DFT results

PBEsol gives a two-dimensional crystal of Al6Se5S an E_vac − E_CBM of 4.0 eV.

PBE predicts that a sheet of Bi2S3 has an E_vac − E_CBM of 5.4 eV.